Calculated properties

- rock-salt TiN: GGA-PBEsol bulk modulus 302 GPa [experiment: bulk modulus 318 GPa (rock-salt)]
- Hf1 S1 Si1 (space group No. 129): r²SCAN bulk modulus 141 GPa
- Ir-Cu-Ni-Al compound IrCuNiAl3 (space group No. 99): PET-OMat-S (machine-learned potential) bulk modulus 160 GPa
- fcc Ru: GGA-PBE bulk modulus 306 GPa [experiment: Ru (P63/mmc): bulk modulus 320.8 GPa (300 K)]
- Ta2NbCo9 (space group R3m): MACE-MPA-0 (machine-learned potential) bulk modulus 237 GPa
- ordered AlSe0.5S0.5 (space group No. 187): PBE+D3(BJ) bulk modulus 32 GPa
- half-Heusler ScNiSb (space group F-43m): PBEsol+U bulk modulus 115 GPa
- Ge1 O4 Zr1 (space group No. 125): GGA-PBEsol bulk modulus 234 GPa [experiment: Ge1 O4 Zr1 (I41/a): bulk modulus 238 GPa]